Simulation summary

Crystal & Symmetry & Method & Remark & Calculated VBM–CBM gap [eV] \\
\hline
CaGa2Te4 & I-4, No. 82 & HSE06 & - & 2.28 \\
Na8P4V & Fd-3m, No. 227 & r2SCAN & - & 0.00 \\
Li2ZnHfO4 & I-4m2 & HSE06 & - & 4.48 \\
C2MgO6Ra & R-3m, No. 166 & r2SCAN & - & 4.85 \\
O2Y & P-1, No. 2 & HSE06 & - & 2.44 \\
BiMg2O6P & Cmcm, No. 63 & HSE06 & - & 5.08 \\
AsBaO6Ta & P312, No. 149 & HSE06 & - & 4.11 \\
GdDyS2Br2 & Pmm2 & HSE06 & 4f levels left out & 3.77 \\
Cu4O8Sr2Y & Cmmm, No. 65 & HSE06 & - & 0.00 \\
CaP2S6 & C2/c & r2SCAN & - & 2.43 \\
Bi3O14Ru4Y & R-3m, No. 166 & HSE06 & - & 0.65 \\
Ga3O14Pb3SbSi2 & P321, No. 150 & HSE06 & - & 4.21 \\
ClFRa & P4/nmm, No. 129 & HSE06 & - & 6.97 \\
BHNa2O3 & Pnma, No. 62 & GW (G₀W₀@r2SCAN) & - & 7.63 \\
CuIrTaO6 & P42nm & HSE06 & - & 1.49 \\
Am2O16Zr7 & R-3, No. 148 & HSE06 & - & 1.23 \\
RbYb(SO4)2 & P2/c & HSE06 & - & 4.33 \\
Cl8In3MnNa3 & R-3m, No. 166 & r2SCAN+U+rVV10 & - & 2.55 \\
Au3Ba2In5 & Ibam, No. 72 & r2SCAN & - & 0.00 \\
OSbSnSr4 & Cmcm, No. 63 & HSE06 & - & 0.00 \\
IrK2O4Ra & I-4m2, No. 119 & HSE06 & - & 2.28 \\
C2Ca5Se & Cm, No. 8 & r2SCAN & - & 0.00 \\
O4PtSn & I4_1md, No. 109 & r2SCAN & - & 1.26 \\
Cs3PmAc2Te6 & C2/m & HSE06 & 4f levels left out & 2.31 \\